{"formula": "Sc2GaAlO6", "sg": "P-6m2", "xc": "PBE", "hole effective mass m_h* harmonically averaged over directions [mₑ]": 1.163}
{"formula": "Ag2ZnHgAs2S6", "sg": "P1, triclinic", "xc": "r²SCAN+D3(BJ)", "remark": "doubtful", "hole effective mass m_h* harmonically averaged over directions [mₑ]": 1.270}
{"formula": "scandium thallium sulfide ScTlS2", "sg": "P6_3/mmc, hexagonal", "case": "under biaxial strain of +2.4% in the (10-10) plane, other dimensions fixed", "xc": "PBE", "hole effective mass m_h* harmonically averaged over directions [mₑ]": 0.373, "energy relative to the unstrained structure [meV/atom]": 9.350, "average in-plane normal stress (+ tensile, − compressive) [GPa]": 2.607}
{"formula": "emplectite CuBiS2", "case": "under biaxial strain of +3.6% in the (001) plane, other dimensions fixed", "xc": "PBE", "hole effective mass m_h* harmonically averaged over directions [mₑ]": 3.308, "energy relative to the unstrained structure [meV/atom]": 15.29}
{"formula": "tantalum niobium oxide TaNbO5", "sg": "P2/m, monoclinic", "case": "+2.4% (001) biaxial strain", "xc": "optB88-vdW", "remark": "doubtful", "hole effective mass m_h* harmonically averaged over directions [mₑ]": 4.707}
{"formula": "CuGaSTe", "sg": "I2_12_12_1, orthorhombic", "case": "-1.6% (010) biaxial strain", "xc": "PBE", "remark": "doubtful: the gap is so narrow that the bands may be inverted", "hole effective mass m_h* harmonically averaged over directions [mₑ]": 0.116}
{"formula": "SiBr4", "sg": "P2_1/c, monoclinic", "case": "+0.75% uniaxial deformation along [001]", "xc": "LDA", "hole effective mass m_h* harmonically averaged over directions [mₑ]": 2.594}
{"formula": "strontium scandium niobium oxide Sr2ScNbO6", "sg": "P4/mmm, tetragonal", "xc": "PBEsol", "remark": "doubtful", "hole effective mass m_h* harmonically averaged over directions [mₑ]": 1.520}
{"formula": "lead zirconium tin oxide Pb2ZrSnO6", "sg": "I4/m, tetragonal", "xc": "r²SCAN", "hole effective mass m_h* harmonically averaged over directions [mₑ]": 0.861}
{"formula": "Ge5Si9", "sg": "Cm, monoclinic", "xc": "GFN1-xTB (tight binding)", "hole effective mass m_h* harmonically averaged over directions [mₑ]": 0.236, "isotropic shear modulus μ (Hill approximation) [GPa]": 41.57, "Hill Young's modulus E_H [GPa]": 106.2, "VRH Poisson's ratio": 0.277, "Vickers hardness H_V from an empirical formula [GPa]": 6.277}
{"formula": "rubidium bismuth oxide RbBiO2", "sg": "R-3m, rhombohedral", "xc": "r²SCAN", "remark": "doubtful", "hole effective mass m_h* harmonically averaged over directions [mₑ]": 1.861}
{"formula": "HgZn4S3Se2", "sg": "R3m, rhombohedral", "xc": "LAK", "hole effective mass m_h* harmonically averaged over directions [mₑ]": 0.507}
{"formula": "copper cobalt aluminum selenide CuCo4AlSe8", "sg": "F-43m, cubic", "xc": "PBEsol", "remark": "doubtful: the gap is so narrow that the bands may be inverted", "hole effective mass m_h* harmonically averaged over directions [mₑ]": 2.553}
{"formula": "Hf2SnPtS8", "sg": "P2/m", "case": "-1.6% uniaxial strain along [100]", "xc": "revPBE", "hole effective mass m_h* harmonically averaged over directions [mₑ]": 0.674}
{"formula": "Sr3GeSe", "sg": "P3m1, trigonal", "xc": "PBEsol", "remark": "doubtful", "hole effective mass m_h* harmonically averaged over directions [mₑ]": 0.447}
{"formula": "MgSiO3", "sg": "Pbcn", "case": "+1.2% biaxial strain in the (001) plane", "xc": "LDA", "remark": "doubtful", "hole effective mass m_h* harmonically averaged over directions [mₑ]": 2.485}
{"formula": "InAl2P2As", "sg": "P3m1, trigonal", "case": "applied [1-100]–[11-20] shear of +3.38%", "xc": "LDA", "hole effective mass m_h* harmonically averaged over directions [mₑ]": 0.215, "energy relative to the unstrained structure [meV/atom]": 3.510, "stress in shear [GPa]": 1.489}
{"formula": "GaBP2", "sg": "P-4m2, tetragonal", "xc": "r²SCAN", "hole effective mass m_h* harmonically averaged over directions [mₑ]": 0.243, "isotropic shear modulus μ (Hill approximation) [GPa]": 90.77, "Hill Young's modulus E_H [GPa]": 216.9, "elastic stiffness c11 [GPa]": 243.7, "elastic stiffness c12 [GPa]": 31.64}
{"formula": "In3AlN4", "sg": "Pm", "case": "+1.5% biaxial strain in the (100) plane, other dimensions held", "xc": "r²SCAN+D4", "hole effective mass m_h* harmonically averaged over directions [mₑ]": 0.255}
{"formula": "barium lanthanum niobium oxide Ba2LaNbO6", "sg": "C2/m, monoclinic", "xc": "PBEsol", "remark": "doubtful: the k-points may have missed a band edge, or a crossing of bands", "hole effective mass m_h* harmonically averaged over directions [mₑ]": 3.240}
{"formula": "GaAl2PAs2", "sg": "Cm, monoclinic", "xc": "PBE", "hole effective mass m_h* harmonically averaged over directions [mₑ]": 0.218}
{"formula": "zinc indium telluride ZnIn2Te4", "sg": "I-4, tetragonal", "xc": "r²SCAN", "hole effective mass m_h* harmonically averaged over directions [mₑ]": 0.250}
{"formula": "scandium gallium aluminum nitride ScGa2AlN4", "sg": "P3m1, trigonal", "case": "+1.2% (0001) biaxial strain", "xc": "LDA", "hole effective mass m_h* harmonically averaged over directions [mₑ]": 0.685}
{"formula": "Sn3GeSi2N8", "sg": "Pm, monoclinic", "case": "+0.75% uniaxial deformation along [010]", "xc": "PBE", "remark": "doubtful", "hole effective mass m_h* harmonically averaged over directions [mₑ]": 1.665}
{"formula": "barium lead hafnium oxide BaPbHf2O6", "sg": "P4/mmm, tetragonal", "case": "-1.6% (001) biaxial strain", "xc": "PBE", "remark": "doubtful", "hole effective mass m_h* harmonically averaged over directions [mₑ]": 1.793}
{"formula": "Mg2PBr", "sg": "R3m, rhombohedral", "case": "-1% (11-20) biaxial strain", "xc": "GLLB-SC", "remark": "doubtful", "hole effective mass m_h* harmonically averaged over directions [mₑ]": 0.572}
{"formula": "scandium indium gallium oxide ScInGa2O6", "sg": "P-3m1, trigonal", "case": "applied [0001]–[1-100] shear of +1.5%", "xc": "LDA", "hole effective mass m_h* harmonically averaged over directions [mₑ]": 2.076}
{"formula": "magnesium zinc oxide Mg6ZnO7", "sg": "R-3m, rhombohedral", "xc": "PBE", "hole effective mass m_h* harmonically averaged over directions [mₑ]": 1.591}
{"formula": "In3GaSe3S", "sg": "P3m1, trigonal", "case": "+1% (0001) biaxial strain", "xc": "GLLB-SC", "hole effective mass m_h* harmonically averaged over directions [mₑ]": 0.205}
{"formula": "K2NiF4-type Rb2MgF4", "sg": "I4/mmm", "case": "on the lattice of Rb2MnF4", "xc": "PBEsol", "remark": "doubtful", "hole effective mass m_h* harmonically averaged over directions [mₑ]": 4.747}
{"formula": "strontium lead titanium oxide SrPbTi2O6", "sg": "I4mm, tetragonal", "xc": "PBE+U", "remark": "doubtful", "hole effective mass m_h* harmonically averaged over directions [mₑ]": 1.021}
{"formula": "magnesium cadmium zinc oxide MgCdZn2O4", "sg": "P3m1, trigonal", "case": "+2.25% uniaxial deformation along [11-20]", "xc": "PBEsol", "hole effective mass m_h* harmonically averaged over directions [mₑ]": 0.458, "energy relative to the unstrained structure [meV/atom]": 1.817, "uniaxial tensile stress (negative in compression) [GPa]": 2.063}